gamma′-AlCo3 | EAM (force field) | volume: 9.8 Å³/atom
VSn2SSe5 in P3m1 | DFT-LDA (remark: doubtful: it includes the strain energy of another functional's geometry) | formation energy: -0.45 eV/atom
cubic K2BiRuO6 (potassium bismuth ruthenium oxide) in Fm-3m | DFT (PBEsol) | elastic constant C44: 28.55 GPa | largest spin moment on one atom: 0.607 μB | transverse speed of sound in a polycrystal: 2.965 km/s | elastic Debye temperature: 403.7 K
tetragonal BeAg2GeS4 in I-42m | vdW-DF3-opt2 (remark: doubtful) | hole mass (harmonic mean over directions): 0.322 m_e